Calculated properties

| Crystal | Space group | System | Functional | Remark | Result |
|---|---|---|---|---|---|
| θ-Al2O3 | C2/m, No. 12 | vacant O site complexed with a Ga-on-Al substitution (Va_O–Ga_Al), charge +1, spin 1/2, on the Al site with 4 O at a mean 1.77 Å and the O site with 3 Al at a mean 1.83 Å, about Cs symmetry, nucleus: O with 4 Al at 1.85 to 2.00 Å, 4.05 Å from the atom with the most spin | r²SCAN on HSE06 geometries | this charge is never the stable one; in a test radical the isotropic part was over 25% off the all-electron value | isotropic ¹⁷O hyperfine coupling a -13.6 MHz; axial ¹⁷O hyperfine coupling b (A∥ = a + 2b) -2.64 MHz |
| monoclinic HfO2 | P21/c | Al on Hf's site next to Sc on Hf's site, charge -1, spin 1/2, about C1 symmetry, nucleus: O with 1 Al at 1.87 Å, 1 Hf at 2.12 Å and 1 Sc at 2.76 Å, with the most spin | HSE06 | this charge is never the stable one | isotropic ¹⁷O hyperfine coupling a -52.3 MHz; axial ¹⁷O hyperfine coupling b (A∥ = a + 2b) -98.1 MHz; quadrupole coupling eQVzz/h of ¹⁷O -10.6 MHz; field-gradient asymmetry η 0.58; net spin on the atom (in its Voronoi cell) 0.627 electrons; net s spin on the atom (in its PAW sphere) 0.011 electrons |
| ordered Hf0.5Zr0.5O2 | Pc, No. 7 | Sc-on-Hf substitution complexed with a Ga-on-Hf substitution (Sc_Hf–Ga_Hf), polar orthorhombic phase, Hf and Zr in alternate (001) planes, charge -1, spin 1/2, about C1 symmetry, nucleus: O with 1 Hf at 2.03 Å, 1 Ga at 2.06 Å and 1 Zr at 2.15 Å, 2.52 Å from the atom with the most spin | r²SCAN on HSE06 geometries | this charge is never the stable one; in a test radical the isotropic part was over 25% off the all-electron value | isotropic ¹⁷O hyperfine coupling a -23.6 MHz; axial ¹⁷O hyperfine coupling b (A∥ = a + 2b) -20.4 MHz |
| monoclinic Ga2O3 | - | Fe-on-Ga substitution complexed with a Ca-on-Ga substitution (Fe_Ga–Ca_Ga), charge +1, spin 3/2, on the Ga site with 6 O at a mean 2.00 Å and the Ga site with 6 O at a mean 2.00 Å, about C1 symmetry, nucleus: O with 1 Fe at 1.83 Å and 2 Ga at 1.90 to 2.02 Å, 1.83 Å from the atom with the most spin | HSE06 | the ground state is unsure | isotropic ¹⁷O hyperfine coupling a -6.73 MHz; axial ¹⁷O hyperfine coupling b (A∥ = a + 2b) 6.81 MHz; quadrupole coupling eQVzz/h of ¹⁷O -6.53 MHz; field-gradient asymmetry η 0.83; net spin on the atom (in its Voronoi cell) 0.029 electrons; net s spin on the atom (in its PAW sphere) 0.002 electrons |
| monoclinic ZrO2 | - | Ga-on-Zr substitution (Ga_Zr), charge +1, spin 1, about C1 symmetry, nucleus: O with 1 Ga at 1.98 Å and 3 Zr at 2.24 to 2.41 Å, 2.86 Å from the atom with the most spin | PBEsol on HSE06 geometries | a lower, rearranged state exists | isotropic ¹⁷O hyperfine coupling a -0.99 MHz; axial ¹⁷O hyperfine coupling b (A∥ = a + 2b) -5.28 MHz; quadrupole coupling eQVzz/h of ¹⁷O -2.35 MHz; net spin on the atom (in its Voronoi cell) 0.070 electrons |